Calculated properties

rev-vdW-DF2 predicts that SiMe3(OH) adsorbed on bare NiSi(010), in the setting Pnma, whose b is the shortest axis (molecularly adsorbed at 0.89 per nm²) (remark: not checked against measurements; the thin slab distorts; the surface is metastable, as it has a lower form) has an adsorption energy (negative if bound) of -1.14 eV.
r2SCAN+rVV10 predicts that SiH4 on clean amorphous Al2O3 (molecularly adsorbed at 0.90 per nm²) (remark: not checked against measurements; one small patch, and a learned potential made the glass; at best metastable, as a reacted form is lower in r2SCAN+rVV10) has an adsorption energy (negative if bound) of -0.40 eV.
HSE06-D3//r2SCAN+rVV10 predicts that HBr/H/Si0.5Ge0.5(100)-(2×1) with 1 ML H, i.e. one H per surface dimer atom (molecularly adsorbed at 0.82 per nm²) (remark: not checked against measurements; one random arrangement of the alloy) has an adsorption energy (negative if bound) of -0.29 eV.
rev-vdW-DF2 gives CH3 on Rh(111) with 6.0 preadsorbed Cl atoms per nm² (A = 1.01 nm²) (remark: this method missed its lab check on clean surfaces) an adsorption energy (negative if bound) of -2.06 eV and a change in adsorption energy from the clean surface (positive if weaker) of 0.07 eV.
RPA@PBEsol//r2SCAN+rVV10 gives AlCl3 on NH2-functionalized α-cristobalite SiO2(101) (4.9 NH2 per nm²) (molecularly adsorbed at 0.61 per nm²) (remark: not checked against measurements; counts from the monomer, though the vapour can be largely dimers; the surface is metastable, as it has a lower form) an adsorption energy (negative if bound) of -2.15 eV.
r2SCAN+rVV10//rev-vdW-DF2 gives O2 adsorbed on Ru(0001) precovered with 2.9 tmm per nm² (1.02 nm² cell, tmm: trimethylenemethane) (remark: the same calculation in rev-vdW-DF2 missed its lab check on clean surfaces; an adsorbed state may be short-lived) an adsorption energy (negative if bound) of -2.25 eV.
r2SCAN+rVV10 gives W(CO)6 on the (001) face of fluorinated monoclinic HfO2 with 7.6 bridging F/nm² (molecularly adsorbed at 0.95 per nm²) (remark: not checked against measurements; one of several forms of this termination; the surface is metastable, as it has a lower form) an adsorption energy (negative if bound) of -1.01 eV.
RPBE//rev-vdW-DF2 gives surface-bound C2H4 on silicon-terminated Mo5Si3(110) (remark: the same calculation in rev-vdW-DF2 missed its lab check) an adsorption energy (negative if bound) of -0.92 eV and a formation energy (against CH4(g) and H2(g)) of 1.51 eV.
HSE06-D3//r2SCAN+rVV10 predicts that CF4 adsorbed on amorphous InGaZnO4 with 6.9 OH per nm² (coverage 0.86 per nm², intact) (remark: not checked against measurements; one small patch, and a learned potential made the glass; the surface is metastable, as it has a lower form) has an adsorption energy (negative if bound) of -0.23 eV.
r2SCAN+rVV10 predicts that CO2/CoSi2(111), clean surface, Si-Co-Si trilayer termination (molecularly adsorbed at 0.91 per nm²) (remark: not checked against measurements) has an adsorption energy (negative if bound) of -0.96 eV.
r2SCAN+rVV10//rev-vdW-DF2 gives CH2C(OH)CHCO adsorbed on the Ni (111) facet (remark: the same calculation in rev-vdW-DF2 missed its lab check) an adsorption energy (negative if bound) of -2.78 eV and a formation energy (against CH4(g), H2O(g) and H2(g)) of 5.04 eV.
rev-vdW-DF2 gives AlH3 adsorbed on the Al/Rh-terminated RhAl(110) surface (remark: this method missed its lab check) an adsorption energy (negative if bound) of -3.24 eV and a formation energy (against Al(s) and H2(g)) of -1.86 eV.
rev-vdW-DF2//r2SCAN+rVV10 predicts that CoCp2 adsorbed on 4H-SiC(0001), with one OH on each top Si atom (coverage 1.02 per nm², intact) (remark: not checked against measurements; the gap nearly closes, so it's sensitive to the cell and method; an idealized termination) has an adsorption energy (negative if bound) of -0.47 eV.
RPA@PBEsol//r2SCAN+rVV10 gives SiCl4 adsorbed on bare Ir(111) (coverage 0.98 per nm², intact) (remark: not checked against measurements; at best metastable, as a reacted form is lower in r2SCAN+rVV10) an adsorption energy (negative if bound) of -0.37 eV.
RPBE-D3//r2SCAN+rVV10 gives SiH2(NHtBu)2 adsorbed on bare Si(100), with buckled dimers (p(2×2)) (molecularly adsorbed at 0.42 per nm²) (remark: the same calculation in r2SCAN+rVV10 missed its lab check; at best metastable, as a reacted form is lower in r2SCAN+rVV10) an adsorption energy (negative if bound) of -1.50 eV.
vdW-DF2 gives W(NtBu)2(NMe2)2 adsorbed on TiN(111), with a full layer of NH in the places of the next N (molecularly adsorbed at 0.68 per nm²) (remark: not checked against measurements; an idealized termination) an adsorption energy (negative if bound) of -0.87 eV.